Relaxed structures from a DFT study of a free-standing (101) film of 6 cation layers cut from rutile (P42/mnm) TiO2; 2×1 cell, with 1 H2O taken up on each face per 50 Å² cell

They can include metastable forms, forms that only their symmetry keeps from distorting, and reference structures, such as a clean host or a free molecule. Many lattices were held, and may come from another functional. Learned potentials proposed many of the starting structures, and made any amorphous part.

A film (4 H, 50 O and 24 Ti atoms), relaxed in r2SCAN+rVV10:
78
Lattice="9.1678 0 0 0 5.4515 0 0 0 29.8" pbc="T T F"
O 5.575 2.649 7.018
H 3.984 0.519 7.141
H 6.539 2.78 7.129
O 3.49 0.982 7.828
O 3.151 3.792 7.933
O 8.208 1.015 7.981
O 7.877 3.723 7.97
Ti 4.474 2.638 8.43
Ti 8.948 2.455 8.829
Ti 7.133 5.195 8.776
Ti 2.324 5.125 8.885
O 5.951 1.313 9.445
O 1.41 1.373 9.404
O 0.877 4.079 9.448
O 5.486 4.11 9.379
O 3.688 2.591 10.395
O 3.188 5.302 10.449
O 8.232 2.559 10.475
O 7.787 5.294 10.456
Ti 6.692 1.421 11.092
Ti 2.284 1.535 11.104
Ti 4.675 4.072 11.076
Ti 0.072 4.176 11.275
O 5.463 0.214 11.93
O 0.892 0.25 11.932
O 1.401 2.967 11.934
O 5.969 2.966 11.925
O 3.187 1.439 12.876
O 7.756 1.441 12.919
O 3.691 4.152 12.89
O 8.278 4.173 12.907
Ti 4.52 0.214 13.618
Ti 9.107 0.334 13.67
Ti 6.907 2.935 13.712
Ti 2.374 2.959 13.72
O 0.91 1.824 14.422
O 5.471 1.828 14.4
O 1.398 4.543 14.404
O 5.978 4.555 14.415
O 3.673 0.322 15.378
O 8.28 0.317 15.4
O 7.773 3.042 15.385
O 3.185 3.054 15.396
Ti 4.644 1.811 16.13
Ti 2.209 4.638 16.08
Ti 6.844 4.663 16.088
Ti 0.064 1.932 16.182
O 1.396 0.707 16.924
O 5.994 0.704 16.881
O 0.893 3.445 16.91
O 5.474 3.424 16.893
O 3.691 1.896 17.868
O 8.287 1.933 17.87
O 3.182 4.631 17.866
O 7.782 4.631 17.875
Ti 4.512 3.422 18.525
Ti 2.298 0.61 18.696
Ti 7.059 0.725 18.708
Ti 9.075 3.525 18.724
O 5.964 2.303 19.344
O 5.519 5.037 19.326
O 1.394 2.295 19.352
O 0.895 5.006 19.405
O 3.173 0.773 20.397
O 7.801 0.833 20.355
O 3.706 3.519 20.351
O 8.264 3.488 20.421
Ti 2.259 2.473 20.915
Ti 6.617 2.402 21.024
Ti 4.802 5.142 20.971
Ti 0.109 4.959 21.37
O 5.543 1.13 21.82
O 5.873 3.874 21.831
O 1.432 3.805 21.867
O 1.094 1.164 21.973
H 0.6 1.626 22.66
H 7.212 4.817 22.671
O 8.176 4.948 22.782
